## SiH3Cl* dissociation to SiH3* and Cl* on C6H6-precovered (1.7 nm⁻²), Si-terminated C54-TiSi2(111), in-plane cell area 1.82 nm²
harmonic transition-state theory on r2SCAN+rVV10//rev-vdW-DF2 results
remark: the same calculation in rev-vdW-DF2 missed its lab check on clean surfaces' barriers; only an estimate, as no saddle converged
common logarithm of the rate constant of the back reaction in s⁻¹ per site, at 300 °C and unit coverages: 8.6
decadic logarithm of the reactive sticking coefficient at 300 °C in the absence of blocking by the layer: -1.0

## the reaction CH3OH* → CH2OH* + H* on Ru(10-15) precovered with 8.9 CO per nm², 1.35 nm² cell
harmonic transition-state theory on RPBE//rev-vdW-DF2 results
remark: the barrier may be too high, as the path starts above the reactants' lowest state; the layer rearranges into a higher form than its reference, and a lower one may exist; the search may have missed a lower arrangement of the layer
common logarithm of the rate constant of the back reaction in s⁻¹ per site, at 300 °C and unit coverages: 10.4

## reaction SiH3Cl* → SiH3* + Cl* on Si-terminated PtSi(011) (axes b < a < c) precovered with 6.3 Cl per nm², in-plane cell area 1.58 nm²
harmonic transition-state theory on RPBE//rev-vdW-DF2 results
remark: the layer rearranges into a higher form than its reference, and a lower one may exist; the surface itself rearranges
common logarithm of the rate constant of the back reaction in s⁻¹ per site, at 300 °C and unit coverages: -0.1

## reaction H2* → 2 H* on Al-terminated Al3Ti(110) precovered with 21.4 H per nm², in-plane cell area 1.4 nm²
harmonic transition-state theory on r2SCAN+rVV10//rev-vdW-DF2 results
remark: the same calculation in rev-vdW-DF2 missed its lab check on clean surfaces' barriers; the surface itself rearranges; the barrier may be too high, as the path starts above the reactants' lowest state; the layer rearranges into a higher form than its reference, and a lower one may exist; DFT didn't follow the whole path
common logarithm of the rate constant of the back reaction in s⁻¹ per site, at 300 °C and unit coverages: 3.0